formula  system  functional  remark  Cl 2p3/2 binding energy (referenced to the vacuum level of the adsorbate-free surface, calibrated to one measured line) [eV]
Si0.5Ge0.5(100)-2×1 with 1 ML of Cl (one on every dimer atom)  surface Cl atom (bonded to Ge, and to Ga of the adsorbate; 0.1 Å above the adsorbate-free surface's top heavy atom) beside reacted GaEt3 (split into C4H10ClGa (with Cl from the slab, on Cl) and C2H5 (on Ge)), surface coverage 0.82 nm⁻²  r2SCAN ΔSCF on r2SCAN+rVV10 geometries  its lab check passed, but had no case like this; one random arrangement of the alloy; other products may be lower  204.78